compound; space group; case; theory; calculated direct band gap [eV]
orthorhombic As2 Ga3 P1; Pmm2; (100)-plane biaxial strain: +1%; DFT (PBEsol); 0.634
hexagonal ordered W0.5Mo0.5O2; P-6m2; -; HSE06@PBE; 2.053